Simulation summary

With PBEsol, we obtain for YSc2Al2N5 in R3m (remark: doubtful: the gap is so narrow that the bands may be crossed or inverted) a calculated smallest direct gap of 1.024 eV.
With PBEsol, we obtain for Cd3Be2Se5 in Imm2 an energy of formation of -0.6 eV per atom.
With r²SCAN, we obtain for CuAgK2Te2 in P-6m2 an elastic Debye temperature of 206.0 K.
With r²SCAN, we obtain for Ti5Co4Nb in P4/mmm an energy of formation of -0.3 eV per atom.